Ge4STeSe2 (Pm) by LDA (remark: doubtful: the cell and its end members may not have kept one structure) → enthalpy of mixing ΔH_mix from the Pm end members Ge4SSe3 and Ge4STe3 19.25 meV/atom